DFT results

Formula & Space group & Case & measured & Method & Remark & Electron band mass [m_e] \\
\hline
MgTa2O6 & Cmmm & - & - & LDA & - & 0.92 \\
ordered ZnIn$_{0.5}$Al$_{1.5}$O$_4$ & #8 & -4.5% (100) biaxial strain, out-of-plane dimension fixed & - & PBE & - & 0.33 \\
ordered Ba$_{0.5}$Sr$_{0.5}$Bi$_2$O$_6$ & #10 & - & - & PBEsol & - & 0.40 \\
KScSn2O6 & P4/mmm & - & - & SCAN & - & 0.26 \\
ordered MnS$_{0.5}$Te$_{0.5}$ & #6 & +0.75% axial strain in the [100] direction & - & PBEsol & doubtful: the gap is so narrow that the bands may be inverted & 2.66 \\
Ga$_2$CdO$_4$ & #160 & strained +3% in shear between [1$\bar{1}$00] and [0001] & - & PBEsol & - & 0.21 \\
ordered GaAs$_{0.75}$P$_{0.25}$ & #8 & - & GaAs0.75P0.25 (alloy, F-43m): electron mass 0.15 m_e (5.7e+18 carriers per cm³, 300 K, n-type, reflectivity and Faraday rotation) & r2SCAN+D3(BJ) & - & 0.15 \\
LuLaMgO$_4$ & #107 & - & - & PBEsol & - & 0.54 \\